Task: estimate the DFT-r2SCAN result for ZrTiCSb (P6̄m2, No. 187).
Answer: bare intraband plasma frequency ħω_p 4.61 eV, lowest principal unscreened plasma frequency 3.30 eV, lowest plasmon energy ħω_pl 18.72 eV, plasmonic quality factor −ε1/ε2 at 633 nm 0.13, solar-weighted absorptance of an optically thick sample 43 % and T_lum (film thickness 10 nm) 29 %

Task: estimate the DFT-r2SCAN result for MgGa2P2 (P63/mmc).
Answer: bare intraband plasma frequency ħω_p 1.55 eV, lowest principal unscreened plasma frequency 1.32 eV, lowest plasmon energy ħω_pl 0.54 eV, interband transition threshold 1.83 eV, photon-energy span of the clear window above the plasmon 1.29 eV and solar-weighted absorptance of an optically thick sample 66 %

Q: What does DFT-r2SCAN give for Ba₂Ag₄Sn₅ (Immm, No. 71)?
A: The bare intraband plasma frequency ħω_p is 4.12 eV, the lowest principal unscreened plasma frequency is 3.01 eV, the lowest plasmon energy ħω_pl is 10.95 eV, the plasmonic quality factor −ε1/ε2 at 633 nm is 0.37, the solar-weighted absorptance of an optically thick sample is 35 % and the T_lum (film thickness 10 nm) is 27 %.

Q: What does DFT-r2SCAN give for Rh₃CuB₂ (C2/m, No. 12)?
A: The bare intraband plasma frequency ħω_p is 4.46 eV, the lowest principal unscreened plasma frequency is 3.13 eV, the lowest plasmon energy ħω_pl is 15.95 eV, the plasmonic quality factor −ε1/ε2 at 633 nm is 0.13, the solar-weighted absorptance of an optically thick sample is 40 % and the T_lum (film thickness 10 nm) is 24 %.